| crystal | symmetry | lab value | functional | result |
|---|---|---|---|---|
| Ca3Pd5Al6 | Pmmn | - | r²SCAN | shortest Pd–Al distance 2.54 Å; shortest Ca–Pd distance 2.99 Å; shortest Ca–Al distance 3.00 Å |
| Cs2LiCrO4 | Cc | - | r²SCAN+U shifted to the HSE06 gap | n∞ 1.79; high-frequency dielectric constant 3.21; n(589 nm) 1.86; birefringence Δn at long wavelengths 0.046; refractive-index anisotropy at 589 nm 0.090; direct absorption onset at α = 1 μm⁻¹ 2.50 eV |
| orthorhombic CrFe | Cmme | - | r²SCAN | Bader volume averaged over Cr sites 11.2 Å^3; Bader volume averaged over Fe sites 11.6 Å^3 |
| Bi2Se3 | C2/m | Bi2Se3 (R-3m): band gap 0.3 eV (298 K) | HSE | calculated band-gap energy 0.84 eV |